First-principles data

DFT-r2SCAN gives In3Sn (C2/m) an E above hull of 72 meV atom⁻¹.

r²SCAN + SOC predicts that Sc2CoInC (P4/mmm) has an orbital moment μ_L of Sc for spins parallel to the c axis of 0.006 μ_B.